r²SCAN gives triclinic CuRu2(P2O7)2 [P-1] a d ln M/d ln V of 0.05 and a modulus of hydrostatic compression of 64.4 GPa.
r²SCAN predicts that Nb2Co3Ge [P63/mmc] has a d ln M/d ln V of 0.71 and a modulus of hydrostatic compression of 197 GPa.
r²SCAN predicts that tetragonal Fe4Al [I4/m] has a d ln M/d ln V of 0.70 and a modulus of hydrostatic compression of 151 GPa.
r2SCAN+rVV10 gives monoclinic ZrTi2Te4 [C2/m] a d ln M/d ln V of 2.56 and a modulus of hydrostatic compression of 53.9 GPa.